With r²SCAN, we obtain for monoclinic Na2O10Te2U (C2/m) a Na-projected ⟨ωph⟩ of 158 cm⁻¹, a U-projected ⟨ωph⟩ of 154 cm⁻¹, a Te-projected ⟨ωph⟩ of 246 cm⁻¹ and an O-projected ⟨ωph⟩ of 438 cm⁻¹.
With r2SCAN+U, we obtain for monoclinic LaMnO6SrTa (Pc) (T/K = 300) a phonon thermal conductivity of 3.0 W/(m·K), an isotope-pure lattice thermal conductivity (LTC) of 3.0 W/(m·K), a lattice thermal conductivity at a grain size of 100 nm of 2.1 W/(m·K), a lattice component of thermal diffusivity of 1.2 mm²/s, a constant-volume heat capacity of 2.56 MJ/(m³ K) and a heat-capacity-weighted anharmonic linewidth-to-frequency ratio in percent of 3.2.
With r²SCAN, we obtain for mottramite (lead copper vanadate hydroxide) (remark: has imaginary modes; without LO-TO splitting) an ω_max(Γ) of 3320 cm⁻¹.
Calculations on electrons in pyrite-type PtP2 (Pa-3) with HSE06 + SOC yield a S (300 K, doping 1e+18 cm⁻³) of -468 μV K⁻¹, a S (300 K, doping 1e+19 cm⁻³) of -282 μV K⁻¹, a S (300 K, doping 1e+20 cm⁻³) of -161 μV K⁻¹ and a S (300 K, doping 1e+21 cm⁻³) of -95 μV K⁻¹.